Computed values

compound  symmetry  case  method  result
AgCuCdSiSe4  I-4  -  r²SCAN  me* 0.10 m_e
Rb2TiBr6  I4/m  cell parameters taken from Rb2ZrBr6  HSE  calculated VBM–CBM gap 2.68 eV
Rb2Li2ThO4  C2/m  -  DFT-LDA  ΔHf -2.61 eV/atom
La6In2NO  Fm-3m  -  GGA-PBEsol  longitudinal wave speed cL in a polycrystal 4.267 km/s; speed of sound (shear waves, polycrystal) 2.453 km/s; θD from elastic constants 275.4 K